DFT results

amorphous InGaZnO4 (cooled at 270 K/ps), O atom (bonded to 1 In and 3 Ga; to 1 In and 2 Ga without the defect; 2.51 Å from the defect) at interstitial H (charge -1; as H on metal; nearest metals Ga at 1.7 Å, Zn at 1.8 Å, Zn at 2.6 Å, In at 3.0 Å and Ga at 3.1 Å) by r²SCAN (remark: not checked against measurements; a learned potential made the glass; usually not the lowest form at this charge; without the cell's charged background, about 0.2 eV higher per unit of positive charge; with the core hole its sign may differ) -> O 1s XPS binding energy shift (initial-state approximation) referenced to the mean of all O sites in the defect-free film 0.01 eV, O 1s binding energy shift in the initial-state approximation, relative to the same atom without the defect -0.08 eV